According to vdW-DF3-opt1, ordered Sc<sub>2</sub>ZnSe<sub>0.5</sub>S<sub>0.5</sub> in Amm2, No. 38 ((1,1) superlattice) has a near-Fermi-level density of states (DOS, window half-width ≈ 0.4 eV) of 0.679 states/eV per atom.
At the revTPSS level, ordered ZnIn<sub>0.5</sub>Ga<sub>0.5</sub>PO in Pm, No. 6 ((1,1) superlattice) shows a near-Fermi-level density of states (DOS, window half-width ≈ 0.4 eV) of 0.101 states/eV per atom.
At the hybrid DFT (HSE06) level, Mg<sub>4</sub>Ta<sub>2</sub>Pd<sub>3</sub>Pt<sub>3</sub> in P4/mmm, No. 123 ((1,1) superlattice) shows a near-Fermi-level density of states (DOS, window half-width ≈ 0.4 eV) of 0.346 states/eV per atom.
At the LAK level, Zr4CN2 in I-4m2 shows a near-Fermi-level density of states (DOS, window half-width ≈ 0.4 eV) of 0.494 states/eV per atom.
According to DFT-PBEsol, Co4PtNi in P6/mmm has a near-Fermi-level density of states (DOS, window half-width ≈ 0.4 eV) of 1.103 states/eV per atom, a near-E<sub>F</sub> spin polarization of -71.11 %, a highest spin magnetic moment among all atomic sites of 1.730 Bohr magnetons and an orbital part of the moment on the most strongly magnetic element of 0.043 Bohr magnetons.
At the PBEsol+D3(BJ) level, ordered Cd<sub>0.5</sub>Hg<sub>0.5</sub>SnSe in Pccm, No. 49 ((1,1) superlattice) (remark: doubtful) shows a near-Fermi-level density of states (DOS, window half-width ≈ 0.4 eV) of 0.193 states/eV per atom.
At the HSEsol level, Ti<sub>2</sub>Al<sub>3</sub>Pt<sub>3</sub> in R-3m, No. 166 ((2,2) superlattice) (remark: doubtful: the average over energy may be far from the value at the Fermi level itself, and can even change the other way) shows a near-Fermi-level density of states (DOS, window half-width ≈ 0.4 eV) of 0.466 states/eV per atom.
According to vdW-DF2, Sc<sub>2</sub>AsS in R-3m, No. 166 has a near-Fermi-level density of states (DOS, window half-width ≈ 0.4 eV) of 0.434 states/eV per atom.
At the DFT-PBEsol level, CaRhO in P4<sub>2</sub>/mmc, No. 131 shows a near-Fermi-level density of states (DOS, window half-width ≈ 0.4 eV) of 0.666 states/eV per atom.
According to r2SCAN-L, TaWRh<sub>4</sub>Ni<sub>2</sub> in Amm2, No. 38 ((1,1) superlattice) has a near-Fermi-level density of states (DOS, window half-width ≈ 0.4 eV) of 0.653 states/eV per atom.
According to N12-SX, HfZr<sub>6</sub>In in P-6m2, No. 187 has a near-Fermi-level density of states (DOS, window half-width ≈ 0.4 eV) of 0.602 states/eV per atom.
According to DFT (r2SCAN), PdPt<sub>2</sub>NiSiGe in P3m1, No. 156 ((3,3) superlattice) has a near-Fermi-level density of states (DOS, window half-width ≈ 0.4 eV) of 0.310 states/eV per atom.
At the hybrid DFT (HSE06) level, hexagonal magnesium diboride shows a near-Fermi-level density of states (DOS, window half-width ≈ 0.4 eV) of 0.190 states/eV per atom.
According to DFT-PBEsol, Sb<sub>3</sub>S<sub>2</sub> in R-3m, No. 166 has a near-Fermi-level density of states (DOS, window half-width ≈ 0.4 eV) of 0.514 states/eV per atom.
At the DFT (r2SCAN) level, BaCa<sub>2</sub>Zn<sub>2</sub>In<sub>2</sub> in R-3m, No. 166 shows a near-Fermi-level density of states (DOS, window half-width ≈ 0.4 eV) of 0.433 states/eV per atom.
According to r2SCAN+SOC, Pd<sub>3</sub>Cu<sub>2</sub>Sb in Cmmm, No. 65 has a near-Fermi-level density of states (DOS, window half-width ≈ 0.4 eV) of 0.355 states/eV per atom.
According to PBEsol+SOC, Cr4AsP in P4/mmm (1 + 1 superlattice) (remark: not the ground state) has a near-Fermi-level density of states (DOS, window half-width ≈ 0.4 eV) of 1.225 states/eV per atom, a highest spin magnetic moment among all atomic sites of 1.699 Bohr magnetons and a largest orbital moment magnitude on any atom of 0.005 Bohr magnetons.
According to OFR2, W<sub>2</sub>CoIr in Pmma, No. 51 ((2,2) superlattice) has a near-Fermi-level density of states (DOS, window half-width ≈ 0.4 eV) of 0.791 states/eV per atom.
At the WC level, Hf<sub>2</sub>HgN in P6<sub>3</sub>/mmc, No. 194 shows a near-Fermi-level density of states (DOS, window half-width ≈ 0.4 eV) of 0.360 states/eV per atom.
According to TM, ReB in I4<sub>1</sub>/amd, No. 141 has a near-Fermi-level density of states (DOS, window half-width ≈ 0.4 eV) of 0.457 states/eV per atom.
At the hybrid DFT (HSE06) level, barium pernitride in C2/c, No. 15 shows a near-Fermi-level density of states (DOS, window half-width ≈ 0.4 eV) of 0.344 states/eV per atom.
At the DFT (r2SCAN) level, SrCaAgMg in Pm, No. 6 ((1,1) superlattice) shows a near-Fermi-level density of states (DOS, window half-width ≈ 0.4 eV) of 0.722 states/eV per atom.
According to BLYP, dizirconium silicide in I4/mcm, No. 140 has a near-Fermi-level density of states (DOS, window half-width ≈ 0.4 eV) of 0.621 states/eV per atom.
At the DFT (LDA) level, A15 Cr<sub>3</sub>Ge shows a near-Fermi-level density of states (DOS, window half-width ≈ 0.4 eV) of 0.763 states/eV per atom.
According to AM05, ZrTiSi in Pma2, No. 28 ((2,2) superlattice) has a near-Fermi-level density of states (DOS, window half-width ≈ 0.4 eV) of 0.834 states/eV per atom.
At the revTPSS level, SnMoO<sub>4</sub> in I4<sub>1</sub>md, No. 109 shows a near-Fermi-level density of states (DOS, window half-width ≈ 0.4 eV) of 0.192 states/eV per atom, a near-E<sub>F</sub> spin polarization of 74.72 % and a highest spin magnetic moment among all atomic sites of 1.749 Bohr magnetons.
According to BEEF-vdW, AuZn<sub>3</sub> in I4/mmm, No. 139 has a near-Fermi-level density of states (DOS, window half-width ≈ 0.4 eV) of 0.296 states/eV per atom.
At the OFR2 level, CuAl2Ru2 in P4/m (1 + 1 superlattice) shows a near-Fermi-level density of states (DOS, window half-width ≈ 0.4 eV) of 0.635 states/eV per atom.
At the DFT (r2SCAN) level, Ti2W2Co2CuAg in Pm (1 + 1 superlattice) shows a near-Fermi-level density of states (DOS, window half-width ≈ 0.4 eV) of 0.731 states/eV per atom, a G<sub>H</sub> of 60.54 GPa, a Hill Young's modulus E<sub>H</sub> of 164.2 GPa, a maximum zone-centre vibrational frequency of the computational cell of 319.9 cm^-1, a VRH Poisson's ratio of 0.356 and a polycrystalline longitudinal elastic wave velocity v<sub>l</sub> of 4.942 km/s.
At the hybrid DFT (HSE06) level, Y<sub>4</sub>CdPdAg<sub>2</sub> in P4/mmm, No. 123 ((1,1) superlattice) shows a near-Fermi-level density of states (DOS, window half-width ≈ 0.4 eV) of 0.517 states/eV per atom.
According to TM, MoCr5Al2 in P-4m2 has a near-Fermi-level density of states (DOS, window half-width ≈ 0.4 eV) of 0.656 states/eV per atom.
At the revTPSS level, Sr<sub>2</sub>Ag<sub>4</sub>ZnGe<sub>3</sub> in P-4m2, No. 115 shows a near-Fermi-level density of states (DOS, window half-width ≈ 0.4 eV) of 0.445 states/eV per atom.